Calculated properties

Q: What does DFT (PBEsol) give for Th diffusion along the coincidence interface between Ir (111) and the Ta-terminated (0001) face of WC-type TaN (near-coincidence 16:13 cell, rotated through 13.9°, TaN layer under 2.7% and 2.7% in-plane strain) (remark: the same calculation in r2SCAN missed its lab check; an idealized interface)?
A: The Th–V pair migration energy along [-101] (Ir sites) is 2.76 eV and the Th–V pair migration energy along [1-21] (Ir sites) is 2.76 eV.

Q: What does r2SCAN meta-GGA give for monoclinic (P21/c) ZrO2 with Al on 3.12% of the cation sites and H on 1.56% of the anion sites (stress-free, one quasi-random Zr31AlO63H cell) (remark: not checked against measurements)?
A: The orientationally averaged ε∞ is 4.80.

Task: estimate the r2SCAN+rVV10 result for the reaction NH2(g) + H* → NH3(g) (abstraction by a radical) at a surface Si atom on 3C-SiC(001)-2×1:H (1.52 nm² slab cell) (remark: this method missed its lab check on barriers; a higher saddle may lie on the way).
Answer: ΔETS with reactants at infinite separation as reference -0.09 eV and backward barrier from the adsorbed products 1.11 eV

Task: estimate the r2SCAN+rVV10 result for an N atom (in C2H6N; bonded to 2 C, and to Si of the surface) of reacted HfCp(NMe2)3 (split into C9H17FHfN2 (with F from the slab, with no bond to the surface) and C2H6N (on Si)) on F-terminated Si(100)-(2×1) (one F per dimer atom) (adsorbate coverage of 0.85 per nm²) (remark: other products may be lower).
Answer: shortest N–C bond 1.45 angstrom, longest N–C bond length 1.46 angstrom, adsorbate–substrate bond distance d(N–Si) 1.71 angstrom and height relative to the topmost heavy atom of the surface before adsorption 0.2 angstrom

Q: What does r2SCAN with a full core hole give for an O atom (neighbours Ga at 1.98 Å (which has 5 O), In at 2.03 Å (4 O), In at 2.16 Å (5 O); 2.78 Å from the defect) at an O vacancy (charge +2; the missing O was bonded to 1 In and 2 Ga; nearest metals In at 2.4 Å, Ga at 2.9 Å, In at 3.3 Å, Ga at 3.4 Å and Ga at 3.5 Å) in amorphous In-Ga oxide (In:Ga = 1:1) (1 eV broadening, energy scale calibrated to ZnO's measured peak) (remark: such values missed their lab check; a learned potential made the glass; includes a lasting rearrangement of the glass)?
A: The O K-edge absorption threshold (taken at a cross-section of 0.25 Mb) is 530.46 eV, the O K-edge absorption centroid position in the 528–548 eV window is 538.41 eV, the O K-edge XAS peak position (1st of 2 peaks) is 534.8 eV and the position of the 2nd of 2 oxygen K-edge absorption peaks is 541.5 eV.

Q: What does r2SCAN+rVV10 give for a Pt atom (bonded to 4 C, and to 3 Rh of the surface) of intact adsorbed Pt(MeCp)Me3 on Rh(111) (clean surface) (adsorbate coverage of 1.01 per nm²) (remark: partly dissociated, with a bond stretched by over 18%)?
A: The shortest Pt–C bond is 2.07 angstrom, the longest Pt–C bond length is 2.20 angstrom, the distance from Pt to the nearest surface Rh atom is 2.57 angstrom, the maximum bond length r_max(Pt–Rh_surf) is 2.86 angstrom and the height relative to the topmost heavy atom of the surface before adsorption is 2.3 angstrom.

Q: What does r2SCAN meta-GGA give for Ta on the Al site at the Σ3 (111)[1-10] symmetric tilt grain boundary of CsCl-type NiAl (boundary loaded with 1.76 solute atoms per nm²) (remark: not checked against measurements)?
A: The E_seg at the most stable site vs. the same site type in bulk NiAl (negative if bound) is -0.72 eV.

Q: What does harmonic transition-state theory on RPBE//rev-vdW-DF2 give for the reaction cyclo[C(CH2)CCHCHCH]* → cyclo[CCCHCHCH]* + CH2* on Si-terminated ZrSi2(021) (axes c < a < b) (remark: the barrier may be far too high, as the path may not begin at the reactant's lowest pose)?
A: The log10(kf/s⁻¹) at 200 °C is -0.2, the log10(kf/s⁻¹) at 300 °C is 2.3, the log10(kf/s⁻¹) at 400 °C is 4.0 and the log10 of the backward rate constant in site⁻¹ s⁻¹ at 300 °C and unit coverages is 1.0.

Task: estimate the G0W0 from r2SCAN + r2SCAN relaxation energies result for Pd on Hf's site in HfZrO4 [P-1] (an ordered alloy) (remark: less sure for a partly filled d or f shell; the host's gap may be too narrow; not converged with the cell's size; not checked against measurements).
Answer: (2-/3-) defect level above the top of the valence band 4.37 eV and (3-/4-) defect level above the top of the valence band 5.00 eV

Q: What does r2SCAN+rVV10 give for initially bare monoclinic WO3(001), after replacing 3.7 O per nm² by 2 F each (1.08 nm² cell) (remark: a rebuilt layer, which a real surface needn't reach)?
A: The highest occupied energy level in the top half of the slab with respect to vacuum is -9.51 eV and the LUMO level of the upper half of the slab relative to vacuum is -7.15 eV.

Q: What does r2SCAN+rVV10 give for the etch step (*Ge)GeH2F → *GeF + GeH2(g) (GeH2 leaving) on Ge(111), with one H on each top Ge atom (1.25 nm² cell)?
A: The length of the newly formed Ge–F bond in the product is 1.77 angstrom.

Task: estimate the RPBE//rev-vdW-DF2 result for the elementary step SiH₃CH₃* → SiH₂CH₃* + H* on the Si termination of NiSi₂(111) at 9.5 nm⁻² Cl precoverage (simulation cell of 1.15 nm² in the surface plane) (remark: the surface itself rearranges; the layer rearranges into a higher form than its reference, and a lower one may exist).
Answer: Ea of the reverse step, with the products adsorbed apart as the reference 1.00 eV and transition-state level on the energy profile, with the gas-phase reactant as zero 2.78 eV

Task: estimate the HSE06 ΔSCF on r2SCAN geometries result for an In atom (neighbours O at 2.05, 2.06, 2.14, 2.24, 2.48 and 2.55 Å; nearest metal Ga at 3.05 Å; 2.73 Å from the defect) at interstitial H (charge +1; as a hydroxyl; nearest metals Zn at 2.3 Å, Ga at 2.6 Å, In at 2.6 Å, In at 2.7 Å and Ga at 2.9 Å) in amorphous In-Ga-Zn oxide (In:Ga:Zn = 2:3:1) (remark: not checked against measurements; a learned potential made the glass; without the cell's charged background, about 0.2 eV higher per unit of positive charge).
Answer: XPS chemical shift ΔEb of the In 3d level relative to its mean in the defect-free film 0.23 eV

Q: What does r2SCAN meta-GGA give for an O atom (bonded to 3 Zn; to 4 Zn without the defect; 2.52 Å from the defect) at an O vacancy (charge +2; the missing O was bonded to 1 In and 2 Zn; nearest metals In at 2.1 Å, Zn at 2.3 Å, Zn at 2.4 Å, Zn at 3.1 Å and Zn at 3.1 Å) in amorphous indium-zinc oxide (1:5 In:Zn) (remark: such values missed their lab check; a learned potential made the glass)?
A: The ¹⁷O quadrupole coupling constant (C_Q) is 2.64 MHz and the electric field gradient asymmetry parameter is 0.42.

Task: estimate the r2SCAN molecular dynamics result for a recoiling Hf atom in HfO2 (monoclinic baddeleyite structure, axes a < b < c, β = 99°, bonded to 7 O, 192-atom cell at 0 K, kicked along [-1 0.71 -0.52], 22° from pointing at a bonded neighbour, on a line that passes 0.8 Å from the O atom 4.9 Å ahead).
Answer: largest single-atom E_kin excluding the struck atom, following a recoil of 11.9 eV 1.5 eV, largest single-atom E_kin excluding the struck atom, following a recoil of 17.2 eV 2.2 eV, largest single-atom E_kin excluding the struck atom, following a recoil of 20.6 eV 2.8 eV, largest single-atom E_kin excluding the struck atom, following a recoil of 24.8 eV 3.6 eV, largest single-atom E_kin excluding the struck atom, following a recoil of 29.7 eV 4.6 eV and largest single-atom E_kin excluding the struck atom, following a recoil of 32.6 eV 5.2 eV

Q: What does r2SCAN+rVV10 give for a single Co adatom on Pd(1 ML, pseudomorphic)/Cu(100) (remark: this method missed its lab check on metal adatoms; the adatom is partly embedded, or the surface buckles under it; the added element's arrangement is assumed)?
A: The adsorption energy relative to the free atom (negative = bound) is -3.870 eV.